Computed values

formula & space group & functional & average volume per atom [Å³ per atom] \\
\hline
Pd$_4$S & P$\bar{4}$2$_1$c, No. 114 & r2SCAN+SOC & 15 \\
AlNbO$_4$ & F$\bar{4}$3m, No. 216 & DFT (PBEsol) & 24 \\